When a CrB/ZnTe (110) Schottky contact is calculated with r2SCAN with HSE06 band edges (remark: this method failed its lab check), the n-SBH is 0.51 eV and the p-SBH is 1.45 eV.

We ran r2SCAN+rVV10 on WC-type MoP (101̄0)/triclinic HfZrO₄ (001) [baddeleyite (001)] and found that its shortest distance across the interface is 1.63 Å and its interfacial dipole energy is 0.52 eV.

We ran dielectric-dependent PBE0 on the interface between a-Be₀.₈Si₀.₂O₁.₂ and GaN (remark: a learned potential made the glass) and found that its theoretical E_g,ins is 8.355 eV.

When substitutional P on the Si site at the Er₃Si₅(112̄1)/Si(001) interface (0.42 × 10¹⁴ atoms per square centimeter) is calculated with r²SCAN (remark: an idealized interface; this method failed its lab check), the n-type SBH modulation by the interfacial dopant, relative to the undoped contact is -0.01 eV.

We ran dielectric-dependent PBE0 on the interface between a-P₂Sn₂O₉ and 4H-SiC (remark: a learned potential made the glass) and found that its theoretical E_g,ins is 6.076 eV.

When the interface between K (110) and MoB (112) (α-MoB structure) is calculated with r2SCAN+rVV10, the work of interfacial separation per unit area is 1.22 J/m^2, the work of adhesion (capped at twice the metal surface energy) is 0.26 J/m^2, the wetting angle is 0 ° and the interfacial separation is 2.52 Å.

When tetragonal CuInS₂ (110) on top of cubic SiGe (110) is calculated with r2SCAN+rVV10 with HSE06 band edges (remark: not checked against measurements), the valence band discontinuity ΔE_v (positive if higher in the film) is -0.93 eV and the conduction band discontinuity ΔE_c (positive if higher in the film) is -0.75 eV.

We ran r²SCAN on V3Pd on ZnO(10-10) and found that its energy per unit interface area is 1.14 J/m^2.

We ran r²SCAN on a MoIr/diamond (100) Schottky contact and found that its energy per unit interface area is 4.14 J/m^2.

We ran r2SCAN with HSE06 band edges on an Au₃Zn/Ga₂AsP (001) Schottky contact (remark: this method failed its lab check) and found that its n-SBH is 1.32 eV and its p-SBH is 0.49 eV.

We ran r2SCAN with HSE06 band edges on Mn3Zr on amorphous ZrO2 (remark: a learned potential made the glass; doubtful) and found that its p-SBH is 4.096 eV.

We ran r2SCAN+rVV10 on Pm-3m PdCu3(110) on Cmcm ScGe2(010) and found that its interface separation energy is 3.31 J/m^2, its shortest distance across the interface is 2.48 Å and its CPD is 1.65 eV.

We ran r2SCAN with HSE06 band edges on an Y₃Si₅/AlGaAs₂ (001) Schottky contact (remark: this method failed a lab check: a barrier's change between two contacts on one III–V crystal; this method failed a lab check: a barrier's change between two nitrides or other such compounds on Si or Ge) and found that its n-SBH is 0.60 eV and its p-SBH is 1.14 eV.

We ran r²SCAN on a Zr₂Si/Si (110) Schottky contact and found that its energy per unit interface area is 0.82 J/m^2.

We ran r2SCAN+rVV10 with HSE06 band edges on orthorhombic BaB₂Se₆ (001) on top of monoclinic Cu₂GeSe₃ (010) and found that its valence band discontinuity ΔE_v (positive if higher in the film) is -0.61 eV and its conduction band discontinuity ΔE_c (positive if higher in the film) is 1.50 eV.

When orthorhombic Y₄C₅ (010)/CaFe2O4-type SrY₂O₄ (100) is calculated with r2SCAN+rVV10 (remark: this method failed a lab check: work of separation), the interface separation energy is 0.99 J/m^2.